DFT results

| crystal | case | method | remark | axial hyperfine parameter b of ⁹¹Zr (defined by A∥ = a + 2b) [MHz] |
|---|---|---|---|---|
| m-ZrO$_{2}$ | F$_\text{i}$–Cl$_\text{O}$ complex, charge -1, spin 1/2, on the O site with 3 Zr at a mean 2.09 Å, about C1 symmetry, nucleus: Zr with 7 O at 2.05 to 2.28 Å, 5.63 Å from the atom with the most spin | DFT-HSE06 | hardly checked against measurements for such a metal; the orbital term is left out, and may be large; the isotropic part lacks core polarization | 0.21 |